Calculated properties

1. CoMn2 in Fmmm: PBEsol net spin moment 1.2 Bohr magnetons per atom